{"formula": "Pd5CuAu6", "sg": "Cmmm", "xc": "r²SCAN", "calculated band gap in the presence of spin-orbit coupling [eV]": 0.00}
{"formula": "ZrTaW", "sg": "Imma", "xc": "r²SCAN", "calculated band gap in the presence of spin-orbit coupling [eV]": 0.00}
{"formula": "Sr2Pt4Al5", "sg": "Fmmm", "xc": "r²SCAN", "calculated band gap in the presence of spin-orbit coupling [eV]": 0.00}
{"formula": "RbAu4Ga4", "sg": "I4/m", "xc": "r²SCAN", "calculated band gap in the presence of spin-orbit coupling [eV]": 0.00}
{"formula": "MgZn7O8", "sg": "P3m1", "xc": "HSE", "calculated band gap in the presence of spin-orbit coupling [eV]": 2.80}
{"formula": "HfFeGa2", "sg": "Pnma", "xc": "r²SCAN", "calculated band gap in the presence of spin-orbit coupling [eV]": 0.00}
{"formula": "Ta2Co3Au2", "sg": "R-3m", "xc": "r²SCAN", "calculated band gap in the presence of spin-orbit coupling [eV]": 0.00}
{"formula": "Ta2SeS3", "sg": "P-6m2", "xc": "r2SCAN+rVV10", "calculated band gap in the presence of spin-orbit coupling [eV]": 0.00}
{"formula": "Ba12MgAu6", "sg": "Im-3", "xc": "r²SCAN", "calculated band gap in the presence of spin-orbit coupling [eV]": 0.00}
{"formula": "Pd4Au3In", "sg": "I4/mmm", "xc": "r²SCAN", "calculated band gap in the presence of spin-orbit coupling [eV]": 0.00}
{"formula": "Au5Sb", "sg": "Cmmm", "xc": "HSE", "calculated band gap in the presence of spin-orbit coupling [eV]": 0.00}
{"formula": "Sr6Pt2N", "sg": "P21/c", "xc": "r²SCAN", "calculated band gap in the presence of spin-orbit coupling [eV]": 0.00}
{"formula": "Sc2HfZn", "sg": "P4/mmm", "xc": "r²SCAN", "calculated band gap in the presence of spin-orbit coupling [eV]": 0.00}
{"formula": "Y8PTe4Se3", "sg": "R-3m", "xc": "r2SCAN+rVV10", "calculated band gap in the presence of spin-orbit coupling [eV]": 0.00}
{"formula": "La4Au3Sn", "sg": "Pmm2", "xc": "r²SCAN", "calculated band gap in the presence of spin-orbit coupling [eV]": 0.00}
{"formula": "TaPt6Cu5", "sg": "Cmmm", "xc": "r²SCAN", "calculated band gap in the presence of spin-orbit coupling [eV]": 0.00}
{"formula": "Pd4Pt4Au", "sg": "I4/mmm", "xc": "r²SCAN", "calculated band gap in the presence of spin-orbit coupling [eV]": 0.00}
{"formula": "Sr2Pt4BiSb3", "sg": "P-4m2", "xc": "HSE", "calculated band gap in the presence of spin-orbit coupling [eV]": 0.00}
{"formula": "LaPd4Sb", "sg": "Cmmm", "xc": "HSE", "calculated band gap in the presence of spin-orbit coupling [eV]": 0.00}
{"formula": "Y3SbP", "sg": "Pnma", "xc": "r2SCAN+rVV10", "calculated band gap in the presence of spin-orbit coupling [eV]": 0.00}
{"formula": "CdBiSb", "sg": "P1", "xc": "HSE", "calculated band gap in the presence of spin-orbit coupling [eV]": 0.00}
{"formula": "Sr2CaPt7B2", "sg": "R-3m", "xc": "r²SCAN", "calculated band gap in the presence of spin-orbit coupling [eV]": 0.00}
{"formula": "HgSb2", "sg": "P-3m1", "xc": "HSE", "calculated band gap in the presence of spin-orbit coupling [eV]": 0.00}
{"formula": "Pd8GaBi2", "sg": "C2/m", "xc": "r²SCAN", "calculated band gap in the presence of spin-orbit coupling [eV]": 0.00}